Calculated properties

Calculations on KIn3Cr2O8(OH)6 [R-3m] with DFT (r2SCAN) yield a rms displacement at 298 K (O, c) of 0.119 Å, a rms displacement at 298 K (O, perpendicular to c) of 0.125 Å, a rms displacement at 298 K (H, c) of 0.204 Å and a rms displacement at 298 K (H, perpendicular to c) of 0.153 Å.

Calculations on RbNdSe2 [R-3m] with r²SCAN+rVV10 yield a rms displacement at 298 K (Rb, c) of 0.116 Å, a rms displacement at 298 K (Rb, perpendicular to c) of 0.136 Å, a rms displacement at 298 K (Nd, c) of 0.106 Å, a rms displacement at 298 K (Nd, perpendicular to c) of 0.090 Å, a rms displacement at 298 K (Se, c) of 0.101 Å and a rms displacement at 298 K (Se, perpendicular to c) of 0.100 Å.

Calculations on CuIn3Sb2Te2 [P-4m2] with r²SCAN+rVV10 yield a rms displacement at 298 K (Te, c) of 0.111 Å and a rms displacement at 298 K (Te, perpendicular to c) of 0.109 Å.

With r²SCAN+U, we obtain for CuMgCoF6 [C2/c] a rms displacement at 298 K (Cu, a) of 0.082 Å, a rms displacement at 298 K (Cu, b) of 0.083 Å, a rms displacement at 298 K (Cu, c) of 0.081 Å, a rms displacement at 298 K (Mg, a) of 0.087 Å, a rms displacement at 298 K (Mg, b) of 0.082 Å and a rms displacement at 298 K (Mg, c) of 0.098 Å.

With r²SCAN+rVV10, we obtain for RbEuI3 [Cmcm] a rms displacement at 298 K (I, a) of 0.169 Å, a rms displacement at 298 K (I, b) of 0.179 Å and a rms displacement at 298 K (I, c) of 0.180 Å.

With DFT (r2SCAN), we obtain for Ba3Al2F12 [Pnnm] a rms displacement at 298 K (Ba, a) of 0.097 Å, a rms displacement at 298 K (Ba, b) of 0.091 Å, a rms displacement at 298 K (Ba, c) of 0.095 Å, a rms displacement at 298 K (Al, a) of 0.080 Å, a rms displacement at 298 K (Al, b) of 0.087 Å and a rms displacement at 298 K (Al, c) of 0.074 Å.

With DFT (r2SCAN), we obtain for scandium dioxide [C2/m] a rms displacement at 298 K (Sc, a) of 0.059 Å, a rms displacement at 298 K (Sc, b) of 0.059 Å, a rms displacement at 298 K (Sc, c) of 0.059 Å, a rms displacement at 298 K (O, a) of 0.063 Å, a rms displacement at 298 K (O, b) of 0.072 Å and a rms displacement at 298 K (O, c) of 0.069 Å.

With r²SCAN+rVV10, we obtain for CsPr2Ag3Te5 [Cmcm] a rms displacement at 298 K (Cs, a) of 0.145 Å, a rms displacement at 298 K (Cs, b) of 0.141 Å, a rms displacement at 298 K (Cs, c) of 0.134 Å, a rms displacement at 298 K (Ag, a) of 0.139 Å, a rms displacement at 298 K (Ag, b) of 0.150 Å and a rms displacement at 298 K (Ag, c) of 0.157 Å.